NbRh (space group Pmma) (r2SCAN structure, axes b < c < a) was studied in r²SCAN with spin–orbit coupling, where its product ρλ of resistivity and mean free path (constant mean free path, along a) equals 12.1 ×10⁻¹⁶ Ω m², its product ρλ of resistivity and mean free path (constant mean free path, along b) equals 6.66 ×10⁻¹⁶ Ω m², its product ρλ of resistivity and mean free path (constant mean free path, along c) equals 7.58 ×10⁻¹⁶ Ω m² and its product ρλ of resistivity and mean free path (constant mean free path, from the conductivity's mean over directions) equals 8.22 ×10⁻¹⁶ Ω m². HfO2 (polar orthorhombic Pca2₁) doped with Ba on 3.12% of the cation sublattice and charge-balanced by vacancies on 1.56% of O sites (uniform switching with polar-spacer interchange, (001) film, ε_biax = -3%, one quasirandom Hf31BaO63 cell) was studied in r²SCAN+rVV10, where its mean travel of the anions relative to the cations equals 0.585 Å and its effective charge of an anion over its travel equals -2.05 e. Within DFT (r2SCAN), a Ga atom (bonded to 4 O; 3.51 Å from the defect) at interstitial H (charge +1; as a hydroxyl; nearest metals Zn at 2.5 Å, In at 2.7 Å, In at 2.8 Å, In at 3.2 Å and In at 3.2 Å) in amorphous InGaZnO_x (In/Ga/Zn molar ratio 2/1/1) (remark: such values missed their lab check; a learned potential made the glass) is found to have a quadrupole coupling C_Q of ⁷¹Ga of 11.6 MHz and a field-gradient asymmetry η of 0.70. Within transition-state theory on optB88-vdW//r²SCAN+rVV10, methoxo(methyl)bis(methylcyclopentadienyl)hafnium adsorbed on a full inhibitor layer of aniline (bound by aniline → C6H6N* + ½ H2; 2.0 per nm²) on bare (110) face of tungsten (A = 1.48 nm², P = 10 Pa) (remark: not checked against measurements; with estimated vibrations) is found to have a log10 of the equilibrium fractional coverage by the intact molecule, ignoring reactions (250 °C) of -4.3. A Zn atom (bonded to 3 O; to 4 O without the defect; 1.78 Å from the defect) at an O vacancy (charge 0; the missing O was bonded to 4 Zn; nearest metals Zn at 1.5 Å, Zn at 1.8 Å, Zn at 1.9 Å, Zn at 2.8 Å and Zn at 3.3 Å) in amorphous InGaZnO_x (In/Ga/Zn molar ratio 1/1/4) was studied in DFT (r2SCAN) (remark: such values missed their lab check; a learned potential made the glass; the sign means little, as η is near 1), where its quadrupole coupling C_Q of ⁶⁷Zn equals 13.0 MHz and its field-gradient asymmetry η equals 1. Within HSE06-D3(BJ)//r²SCAN+rVV10, the reaction PH* → P* + H* (decomposition of an adsorbed fragment; the group's H moves to a surface Si atom that is bonded to its site) bridging neighbouring atoms of two dimers in one row (Si and Si) on otherwise unpassivated Si(001)-(2×1) (slab model with a 2.36 nm² lateral cell) (remark: not checked against measurements; a state with two lone dangling bonds may have a lower, spin-polarized form; other bonds change too; the path was followed in a higher electronic state; the surface rearranged as it relaxed) is found to have a reaction energy of -0.92 eV. A free-standing 0.46 nm diameter [100] nanowire of NiAl (space group Pm-3m) (modeled as a periodic Al2Ni2 cell of 4 atoms) was studied in RPBE on rescaled r²SCAN geometries (remark: the relaxation wasn't fully converged; its moments gain little, and may vanish with more k-points), where its density of states at the Fermi level equals 1.04 states/(eV atom). Within rev-vdW-DF2, the reaction Ta(N(CH3)2)2* → Ta(CH3NCH2)(N(CH3)2)* + H* on N-terminated ε-TaN(10-11) (remark: the barrier may be too low, as DFT didn't follow the whole path) is found to have a C-H distance in the transition state (breaking bond) of 1.53 Å, a magnitude of the transition state's imaginary frequency (rigid slab) of 800 cm-1, a net Bader charge on the adsorbate in the transition state of -0.32 e and a zero-point correction to the forward barrier of -0.12 eV. Within r²SCAN-D4//ωB97X-D3(BJ), the As(SiH3)⁻ + SiH3 channel of dissociative attachment to As(SiH3)2 in the gas phase (remark: not checked against measurements) is found to have a thermochemical threshold energy at 0 K of 0.99 eV. Within r²SCAN+rVV10//rev-vdW-DF2, CH3CC adsorbate on Mo3Si(110), Si-terminated (remark: the same calculation in rev-vdW-DF2 missed its lab check) is found to have a formation energy (against CH4(g) and H2(g)) of 3.78 eV. Within DD-r²SCAN, F on O's site next to Mg on Al's site in α-Al2O3 (space group R-3c) (in its lowest form at each charge) (remark: not checked against measurements) is found to have a transition level above valence band (+1/0) of 1.28 eV, a pressure coefficient of the transition level's height above the valence band (+1/0) of -9 meV/GPa and a pressure coefficient of the transition level's depth below the conduction band (+1/0) of 59 meV/GPa. wurtzite Ga0.75Sc0.25N with Y on 16.7% of the cation sites (stress-free, one quasi-random Ga28Sc12Y8N48 cell, single domain) was studied in r²SCAN+rVV10 (remark: not checked against measurements), where its elastic constant C11 equals 245 GPa, its elastic constant C12 equals 139 GPa, its elastic constant C13 equals 122 GPa, its elastic constant C33 equals 188 GPa and its elastic constant C44 equals 72 GPa. Within r²SCAN-D4//ωB97X-D3(BJ), the gas-phase dissociative ionization e⁻ + iPrOH → OiPr⁺ (rearranged) + H + 2 e⁻ (parent molecule: isopropanol) is found to have a thermochemical threshold energy at 0 K of 9.91 eV. Within LAK ΔSCF on r²SCAN geometries, the nearest metal to an H on metal at interstitial H (charge -1) in amorphous Ga-Zn-O with Ga:Zn = 2:1 (remark: not checked against measurements; a learned potential made the glass; most sites include a lasting rearrangement of the glass; most sites probably have a lower form) is found to have a scatter (1σ) of the core-level Ga 2p binding-energy shift (over 4 sites where that is Ga) of 0.31 eV. the gas-phase reaction HfI4 + SiF(OH)(OSiH3)2 → Hf(OSiF(OSiH3)2)I3 + HI (second reactant: a molecular model of a silanol beside a fluoride; surface modeled: silica) was studied in transition-state theory with Eckart tunneling on ωB97M-V//ωB97X-D3(BJ) (remark: not checked against measurements; another of the model's groups binds in the highest saddle, which may lie too low), where its log10 of the rate constant in cm³ molecule⁻¹ s⁻¹ (100 °C, high-pressure limit) equals -16.7, its log10 of the rate constant in cm³ molecule⁻¹ s⁻¹ (200 °C, high-pressure limit) equals -16.8, its log10 of the rate constant in cm³ molecule⁻¹ s⁻¹ (300 °C, high-pressure limit) equals -16.7 and its log10 of the rate constant in cm³ molecule⁻¹ s⁻¹ (400 °C, high-pressure limit) equals -16.7. Within rev-vdW-DF2, MoO2(HBr)(NH) on β-Mo2N(001) with both Mo and N atoms in the terminating layer (remark: some starts fell apart, so it may be short-lived) is found to have a shortest bond from adsorbate Mo to surface Mo of 2.65 Å, a shortest bond from adsorbate N to surface Mo of 2.03 Å, a shortest bond from adsorbate O to surface Mo of 2.01 Å, a Mo-Br bond length within the adsorbate of 3.03 Å, a Br-H bond length within the adsorbate of 1.49 Å and a Mo-N bond length within the adsorbate of 1.93 Å. Within ωB97M-V//ωB97X-D3(BJ), the reaction GeH2(AsH3)(g) + e⁻ → GeH(AsH3)⁺(g) + H(g) + 2e⁻ (remark: not checked against measurements) is found to have a thermochemical threshold energy at 0 K of 9.59 eV. Within RPBE-D3//r²SCAN+rVV10, octafluorocyclobutane adsorbed on bare MgO(100) (molecular adsorption, coverage 0.71 nm⁻²) (remark: not checked against measurements) is found to have an adsorption energy (negative if bound) of -0.27 eV. perovskite SrHfO3 ((110) film at -2% biaxial strain, space group Pnma, pseudocubic axes a ≤ b, single domain at 0 K and fixed strain) was studied in r²SCAN+rVV10 with PBEsol's Born charges and ε∞ (remark: not checked against measurements), where its lowest principal static permittivity equals 21.3, its middle principal static permittivity equals 22.1 and its highest principal static permittivity equals 28.0. Within r²SCAN+rVV10 on r²SCAN geometries, an additional Zn atom in phosphosilicate glass (PSG) containing one P atom for every eight Si atoms (Fermi level in the centre of the gap) (remark: not checked against measurements; the glass is a bond-switching model; no lower charge was tried) is found to have a most stable charge state of 0.00 e. Within optB88-vdW//r²SCAN+rVV10, the reaction Hf(OiPr)4 → C12H27HfO4* + H* (by C-H scission; Hf(OiPr)4 = tetraisopropoxohafnium) at a full inhibitor layer of butanethiol (bound by BuSH → C4H9S* + ½ H2; 5.7 per nm²), less one molecule per cell, on bare (0001) face of ruthenium (1.57 nm² of surface per supercell) (remark: not checked against measurements) is found to have a reaction energy (from the separated reactants to the adsorbed products) of -0.34 eV. Within HSE06 on r²SCAN+rVV10 geometries, 8 ML WSe2 in the AbA BcB CaC AbA BcB CaC AbA BcB stacking arrangement (stacking written from the bottom layer up, anion sites capitalized) (remark: not checked against measurements) is found to have a mean electrostatic potential at layer 2's atoms minus layer 1's (from the bottom) of -36.9 mV, a mean electrostatic potential at layer 3's atoms minus layer 2's (from the bottom) of -45.6 mV, a mean electrostatic potential at layer 4's atoms minus layer 3's (from the bottom) of -46.2 mV, a mean electrostatic potential at layer 5's atoms minus layer 4's (from the bottom) of -46.2 mV, a mean electrostatic potential at layer 6's atoms minus layer 5's (from the bottom) of -46.3 mV and a mean electrostatic potential at layer 7's atoms minus layer 6's (from the bottom) of -46.2 mV. An O atom (bonded to 3 In and 1 Zn; 3.46 Å from the defect) at interstitial H (charge -1; as H on metal; nearest metals In at 1.8 Å, Ga at 1.9 Å, Zn at 3.3 Å, In at 3.4 Å and In at 3.4 Å) in amorphous InGaZnO_x (In/Ga/Zn molar ratio 2/2/1) was studied in HSE06 on r²SCAN geometries (remark: such values missed their lab check; a learned potential made the glass; usually not the lowest form at this charge; includes a lasting rearrangement of the glass), where its quadrupole coupling C_Q of ¹⁷O equals 2.64 MHz. HfO2 (space group P21/c) (baddeleyite structure, axes a < b < c, β = 100°, in tension along [100], other stresses relaxed) was studied in DFT (r2SCAN), where its true tensile stress (at 11.2% tensile strain) equals 27.7 GPa and its true tensile stress (at 11.6% tensile strain) equals 27.7 GPa.